{"compound": "orthorhombic Ti3SrBa2O9", "space_group": "Cmmm", "system": "+2.4% [100] uniaxial strain, lateral dimensions fixed", "method": "SevenNet-l3i5 (machine-learned potential)", "strain-induced change in total energy [meV per atom]": 6.629, "uniaxial stress (tension positive) [GPa]": 6.739}
{"compound": "rhombohedral Fe4NiMgO8", "space_group": "R3m", "system": "under +2.25% shear between [11-20] and [0001]", "method": "rigid-ion Morse (force field)", "strain-induced change in total energy [meV per atom]": 0.877, "σ_shear [GPa]": 1.229}